Simulation summary

crystal	symmetry	case	method	remark	calculated direct band gap [eV]
yttrium lutetium tantalum oxide (YLuTa₂O₈)	C2	-1.2% (001) biaxial strain	HSE06@PBE	-	6.088
Na₂H₂AsI	Pm	constrained to the Na₂H₂SbI lattice	DFT-PBEsol	doubtful: the gap is so narrow that the bands may be crossed or inverted	0.373
lead zinc telluride (PbZnTe₂)	R3m	-	DFT-PBEsol	-	1.454
skutterudite IrSb₃	-	under uniaxial strain of -2.4% in the [111] direction	AM05	-	0.175
YAl₃B₂N₆	P3m1	constrained to the InAl₃B₂N₆ lattice	DFT-HSE06	-	3.772
ordered MoS₀.₅Se₁.₅	P3̄m1	+0.75% (0001) biaxial strain	PBE+D3(BJ)	-	1.362
SbPN₂Cl₄	Cm	-	HSE06@PBE	-	3.904
KBiZr2O6	P4/mmm	-	HSE06@PBE	-	4.153